Compound & Symmetry & Theory & Result \\
\hline
AgAlGe2S4 & P21/c & HSE06 & theoretical Eg^dir 2.78 eV; theoretical fundamental gap including spin–orbit effects 2.56 eV \\
KTP-type KSnO(AsO₄) & - & HSE06 & theoretical Eg^dir 4.27 eV \\
Ni2Sc2O7 & Fd-3m & HSE06 & theoretical Eg^dir 2.00 eV \\
TeS₂ & P-3m1, #164 & HSE06 & theoretical Eg^dir 0.69 eV; theoretical fundamental gap including spin–orbit effects 0.49 eV \\